Calculated properties

SiGe3O8 in P3m1
functional: DFT-PBE
density: 2.501 g/cm³
mean distance to the nearest neighbour: 1.693 Å
lattice constant a: 5.594 Å
lattice constant c: 9.163 Å
mean distance from Si to its 4 nearest neighbours: 1.636 Å
mean distance from Ge to its 4 nearest neighbours: 1.741 Å

TiTa2Ge2Si4 in C2, neutral tantalum-site vacancy, 27-atom supercell, referenced to the pure elements
functional: DFT-PBE
defect formation energy: 3.30 eV

WMoS4 in P-6m2, neutral interstitial molybdenum, 24-atom simulation cell
functional: B3LYP
calculated gap between filled and empty levels: 0.000 eV

CuZnSe2 in R3m
functional: MACE-MPA-0 (machine-learned potential)
volume: 22.5 Å³/atom

rock salt scandium phosphide in Fm-3m
functional: DFT-r2SCAN
density of states within about 0.2 eV of the Fermi level: 0.103 states/eV per atom

In2SeS in R3m, isolated sheet, number of layers: 2
functional: HSE06@PBE
remark: doubtful
ionization energy: 6.48 eV

molybdenum ditelluride (MoTe2), neutral tellurium-site vacancy in a sheet, 36-atom simulation cell
functional: DFT (LDA)
remark: doubtful
electron affinity: 4.24 eV

InCu3O2 in R-3m, fluorine at the oxygen position, 1/8 substitution
functional: revPBE
remark: doubtful: it includes the strain energy of another functional's geometry
substitution energy: -0.63 eV

chalcopyrite beryllium silicon nitride, carbon at the nitrogen position, 1/16 substitution
functional: DFT-PBEsol
lattice constant a: 4.063 Å
lattice constant c: 8.179 Å
mean distance from the doped site to its 4 nearest neighbours: 1.823 Å
change in volume per atom: 1.171 %

3R-molybdenum disulphide
functional: PBE+D3(BJ)
remark: doubtful
static permittivity: 13.2
observed: MoS2 (2H, P63/mmc): static permittivity = 15.4 (in the basal plane, infrared reflectivity)

rock-salt CdTe in Fm-3m, (110) surface, 8.6 Å film
functional: DFT-PBE
work function: 4.83 eV
observed: CdTe (F-43m): work function = 5.7 eV (p-type)

BiSbSeTe2, isolated sheet
functional: r2SCAN+D3(BJ)
ionization energy: 5.22 eV

Mo4S3Te5 in P3m1, antimony at the tellurium position (site 1 of 5), 1/15 substitution
functional: rev-vdW-DF2
substitution energy: 0.75 eV

zinc blende indium arsenide, neutral indium-site vacancy, As-rich environment, 32 atoms per supercell
functional: SevenNet-0 (machine-learned potential)
defect formation energy: 1.26 eV

Sn3S2Te4, isolated sheet
functional: DFT-PBEsol
calculated band gap: 0.00 eV

strontium carbide-I, neutral carbon-site vacancy, 48-atom simulation cell
functional: PBE+D3
remark: doubtful: the moment doesn't fit the electron count, so bands are partly filled on this k-mesh
net spin moment of the cell: 2.355 μB
largest spin moment on one atom: 1.680 μB

HfSnS2Se2 in Pm, sheet, 2 layers
functional: DFT-r2SCAN
remark: doubtful
work function: 6.11 eV

hafnium titanate (HfTiO4) in C2/m
functional: DFT-PBEsol
shortest distance between two atoms: 1.924 Å

HfTi2MoN4 in P3m1, niobium at the hafnium position, 1/4 substitution
functional: PET-OMat-S (machine-learned potential)
substitution energy: 1.03 eV

Sn3PbTe4 in Pm-3m, arsenic at the tellurium position (next to 6 Sn), 1/16 substitution
functional: DFT-PBE
lattice constant a: 6.409 Å
mean distance from the doped site to its 6 nearest neighbours: 3.011 Å
change in volume per atom: -2.228 %

Hf3ZrN4 in R-3m
functional: PET-OMat-S (machine-learned potential)
remark: without LO-TO splitting
top optical phonon: 512 cm-1

Ga2Al2As3P in Pm
functional: GFN1-xTB (tight binding)
energy of mixing from GaAlAs2 and GaAlP2 in the Pmc21 structure: -15.76 meV/atom

W2Mo(001) slab in I4/mmm, d_slab = 14.2 Å
functional: WC
work function: 4.18 eV

ThCr2Si2 in I4/mmm, neutral interstitial chromium, 25-atom supercell, referenced to the pure elements
functional: DFT-r2SCAN
remark: doubtful: it includes the strain energy of another functional's geometry
defect formation energy: 5.61 eV